Calculated properties

PBEsol gives a perfect crystal of bcc Mo (tensile test along the (321) normal at 0 K with fixed in-plane lattice parameters and no shear, slip prevented by using the smallest cell, tension taken as positive) a normal stress (at 0% strain) of -0.2 GPa, a normal stress (at 3% strain) of 11.8 GPa, a normal stress (at 6% strain) of 21.1 GPa, a normal stress (at 9% strain) of 28.2 GPa, a normal stress (at 12% strain) of 33.8 GPa and a normal stress (at 15% strain) of 37.8 GPa.